Computed values

Compound  Symmetry  Case  Functional  Remark  Result  experimental value
Al4Sr  I4/mmm  Ge at the Al position (4-fold site), site fraction 1/20  PBEsol  -  substitution energy E_sub -0.09 eV  -
Sb3AlGa2P2As4  Cm  -  MACE-MPA-0 (machine-learned potential)  -  G_H 21.02 GPa; VRH Young's modulus 55.40 GPa; frequency of the highest optical mode at Γ in the computed cell 347.3 cm-1; E_mix (ref. Sb3Ga3P2As4 and Sb3Al3P2As4, both Cm) -0.264 meV/atom; ν_VRH 0.317; v_L (polycrystal) 3.962 km s⁻¹  -
HfO4S4TiZr2  C2  -  PBEsol  -  mean atomic volume 17.6 Å³ per atom  -
Hf3O8Zr  Pmm2  Nb at the Hf position (site 2 of 2), site fraction 1/6  PBEsol  doubtful  total magnetization of the cell 1 μB  -
1T-TaS2  P-3m1  sheet, 1 layer  LDA  -  electronic density of states near the Fermi level (within about 0.2 eV) 0.472 states/eV per atom  -
AgClGaSb  R3m  -  HSE06+D3(BJ)  -  calculated minimum direct band gap 1.223 eV  -
GeLi4N4O4Sn3  P1  -  MACE-MPA-0 (machine-learned potential)  -  mean atomic volume 13.0 Å³ per atom  -
AsCuSiZr  P4/nmm  neutral vacancy on the Zr sublattice, 32-atom simulation cell, with respect to the elemental phases  MACE-MPA-0 (machine-learned potential)  -  defect formation enthalpy ΔH_f 3.94 eV  -
Na3LiC2O6  Cm  -  r²SCAN  doubtful: it includes the strain energy of another functional's geometry  E_f -1.89 eV atom⁻¹  -
Be2CdSe4Zn  Cm  -  PBEsol  -  density 5.150 g cm⁻³; average nearest-neighbor distance 2.298 angstrom; cell length a 12.80 angstrom; cell parameter along the b axis 3.841 angstrom; lattice parameter c 6.800 angstrom; β angle of the conventional unit cell 99.22 °  -
(010) SiTi surface  Cmmm  8.4 Å slab  PBE  -  electronic density of states near the Fermi level (within about 0.2 eV) 0.892 states/eV per atom  -
S2Sb2Se  -  2D form  LDA  doubtful  EA 4.34 eV  -
MgTiO3  C2/m  -  PBE  -  shortest interatomic distance 1.811 angstrom  -
(010) SSn surface  Pnma  6.0 Å slab  LDA  -  surface energy per unit area 0.60 J/m^2  -
(11-20) Ba2N surface  R-3m  9.9 Å slab  rev-vdW-DF2  -  electronic density of states near the Fermi level (within about 0.2 eV) 0.453 states/eV per atom  -
Sc3InGa2N6  Cm  neutral Sc vacancy (site 2 of 3), 24-atom cell  r2SCAN+rVV10  -  total magnetization of the cell 3 μB; largest atomic spin magnetic moment 0.504 μB  -
(001) rutile O2Sn surface  P42/mnm  4.8 Å slab  HSE06@PBE  -  IP 7.62 eV  O2Sn (P42/mnm): ionisation energy = 7.9 eV
(0001) beta-Ge3N4 surface  -  4.7 Å slab  HSE06@PBE  -  IP 6.94 eV  -
(11-20) As2BeGe surface  R3m  3.8 Å slab  LDA  -  surface energy per unit area 0.85 J/m^2  -
sinoite (N2OSi2)  -  (010) surface plane, 11.1 Å slab  PBE  -  average nearest-neighbor distance 1.669 angstrom; slab thickness between the outermost nuclei 9.798 angstrom; shortest interatomic distance 1.619 angstrom  -
(11-20) Al2Ga3P5 surface  R3m  3.9 Å slab  PBE  -  EA 3.73 eV  -
(100) monoclinic AlNbO4 surface  C2/m  11.6 Å slab  HSE06@PBE  -  IP 8.95 eV  -
(100) PdPtSi2 surface  Pmn21  5.3 Å slab  PBEsol  -  workfunction 4.77 eV  -
InO3Sc  R3c  -  PBE  -  E_f -2.52 eV atom⁻¹  -
S3Si2Te  C2  neutral S on the Te site, supercell size: 36 atoms  PBE0  -  calculated largest gap near E_F 4.007 eV; calculated ε(lowest unoccupied) − ε(highest occupied) 4.007 eV  -
ZrHfO4  P2/c  (001) surface, 7.9 Å film  RPBE  -  EA 2.03 eV  -
CuO3Sr2  Immm  neutral Sr interstitial, supercell size: 30 atoms  PBE  -  largest atomic shift in the host crystal 1.157 angstrom  -
(11-20) CGe4Si3 surface  P3m1  9.5 Å slab  PET-OMAD-S (machine-learned potential)  -  surface energy per unit area 0.86 J/m^2  -
As3In4Sb  P-43m  -  LDA  doubtful: it includes the strain energy of another functional's geometry  E_mix (ref. InSb and InAs, both F-43m) 17.18 meV/atom  -
CdMg3O4  Pm-3m  -  r²SCAN  -  mean atomic volume 10.6 Å³ per atom  -
CoIrNiRuSi8  P2/m  -  optB88-vdW  -  calculated band-gap energy 0.00 eV  -
diamond cubic Si  Fd-3m  neutral Si interstitial, 54-atom simulation cell, with respect to the elemental phases  spline MEAM (force field)  -  defect formation enthalpy ΔH_f 3.14 eV  -